* C3 Hf2 Ti1 (No. 164): r2SCAN computed band gap 0.00 eV
* Ge1 K2 Te4 (No. 14): an optimally tuned hybrid with spin-orbit coupling computed band gap 2.27 eV
* ordered In0.2Ga0.8 (No. 74): r2SCAN net magnetic moment 0.00 μB per atom
* As1 In1 Se1 Zn1 (No. 31): r2SCAN net magnetic moment 0.00 μB per atom
* tilasite (CaMg(AsO4)F): evGW0 from r2SCAN least direct gap by evGW0 8.20 eV
* Al1 Ga1 Mg1 S4 (No. 62): r2SCAN bulk modulus 71 GPa
* cubic ThO2: HSE06, of the electrons alone, at long wavelengths birefringence 0.000, refractive index 2.068 [observed: refractive index 2.2 (thorianite, fluorite type, at 589 nm, natural mineral, index varies)]
* HfAsTe (Immm): r2SCAN+rVV10 formation energy -0.93 eV per atom
* Ce1 Ge1 Ti1 (No. 139): r2SCAN volume 22.9 Å³ per atom
* Br4 Li2 Sr1 (No. 62): r2SCAN+rVV10 shear modulus 15 GPa, Young's modulus 38 GPa
* Mn2 O5 Sm1 (No. 55): Meep, on r2SCAN with the gap of HSE06 wire-grid extinction ratio at 365 nm 2.8 dB, wire-grid transmittance at 365 nm 91 %
* (100) ordered BeSn0.5Ge0.5P2 surface (No. 82): r2SCAN surface energy 1.13 J/m²
* wolframite-type MnMoO4: Meep, on r2SCAN+U with the gap of HSE06 wire-grid extinction ratio at 193 nm 30.4 dB, wire-grid transmittance at 193 nm 29 %
* As1 In1 Te1 Zn1 (No. 160), temperature: 300, mass of: Te, mass: 32.0: Boltzmann equation in r2SCAN, with Te's mass set to 32 share of the lattice thermal conductivity that is tunnelling between modes at 300 K by the Boltzmann equation in r2SCAN, with one element's mass changed 0.42 %, share of the heat-carrying phonons' scattering that is by four-phonon collisions at 300 K by the Boltzmann equation in r2SCAN, with one element's mass changed 17.6 %, free path beyond which half of the heat is carried at 300 K by the Boltzmann equation in r2SCAN, with one element's mass changed 375.3 nm, lattice thermal conductivity along a at 300 K by the Boltzmann equation in r2SCAN, with one element's mass changed 17.28 W/(m K), lattice thermal conductivity along b at 300 K by the Boltzmann equation in r2SCAN, with one element's mass changed 17.28 W/(m K), lattice thermal conductivity along c at 300 K by the Boltzmann equation in r2SCAN, with one element's mass changed 15.30 W/(m K)
* B2 Na2 O6 Pb1 (No. 148): HSE06, with r2SCAN's spin-orbit correction computed band gap in the photodiode 3.19 eV
* ScNi8P2 (C2/m): r2SCAN resistivity at 300 K 20.8 μΩ cm